First-principles data

DFT (r2SCAN) run on NiLaO6Br (P312) (remark: not the ground state) finished: c33 = 193.3 GPa, c44 = 57.00 GPa
DFT-PBEsol run on Cu7Co2 (P-31m) (remark: doubtful) finished: spin-orbit-induced magnetic anisotropy energy (positive for an easy axis) = -0.051 meV/atom, magnetocrystalline anisotropy energy per unit volume (positive values favor an easy axis) = -0.731 MJ/m³
SOGGA11 run on BiNbTi2Zr4 (Amm2) (remark: doubtful: it includes the strain energy of another functional's geometry) finished: E_f = -0.10 eV atom⁻¹
G0W0+BSE run on tricalcium dinitride (P6_3/mmc) finished: median ħω of optical transitions = 4.007 eV
hybrid DFT (HSE06) run on Cr2MnSiSe6 (R3), biaxially strained by +2% in the (0001) plane finished: strain component in the direction normal to (0001) = -1.619 %
DFT-PBEsol run on Pt2La2SiGe3 (Amm2), -3% strain applied along the [001] axis finished: density of states N(E) averaged over approximately E_F ± 0.2 eV = 0.374 states/eV per atom, uniaxial stress (+ tensile, − compressive) = -3.933 GPa
hybrid DFT (HSE06) run on TiMo3W2PtIr (Pm) finished: E_f = -0.18 eV atom⁻¹
DFT-PBEsol run on paramontroseite vanadium(IV) oxide (Pnma), +2% [001] uniaxial strain, lateral dimensions fixed finished: net spin moment = 0.33 μB per atom
TM run on Ru3Fe (I4/mmm) (remark: not the ground state) finished: E_f = 0.16 eV atom⁻¹
PET-OMAD-S (machine-learned potential) run on Ca2Sr2Sb2S (I4/mmm) finished: c44 = 18.93 GPa, ν_H = 0.234, longitudinal wave speed c_L in a polycrystal = 4.321 km s⁻¹, v_t (polycrystal) = 2.547 km s⁻¹, Debye temperature derived from elastic moduli = 265.0 K
DFT-PBEsol run on PbRuLa3 (Pm-3m) (remark: without LO-TO splitting) finished: top zone-centre optical mode = 128 cm-1
PET-OMat-S (machine-learned potential) run on Ti2MnIr2PdSn2 (P-4m2) finished: softest optical mode frequency at q = 0 (negative if unstable) = 66.28 cm-1
DFT (r2SCAN) run on ScAuAl (P-62m), on the lattice of ScAuIn finished: average nearest-neighbor distance ⟨d_NN⟩ = 2.828 angstrom, ⟨d⟩ from the Al site to its 10 NNs = 3.038 angstrom
PET-OMat-S (machine-learned potential) run on In2LaNaI6 (R3), -4.5% [0001] uniaxial strain, lateral dimensions fixed finished: E_strain = 4.072 meV/atom, uniaxial stress (+ tensile, − compressive) = -0.633 GPa
SevenNet-l3i5 (machine-learned potential) run on AgW6Se8 (R-3), same cell size and shape as Cr6AgSe8 finished: shear modulus (VRH average) = 19.37 GPa, Hill Young's modulus E_H = 54.54 GPa, c11 = 102.1 GPa, c12 = 67.46 GPa, c13 = 97.99 GPa, c33 = 290.6 GPa
DFT-PBEsol run on CoAuSn6 (R-3) finished: density of states N(E) averaged over approximately E_F ± 0.2 eV = 0.538 states/eV per atom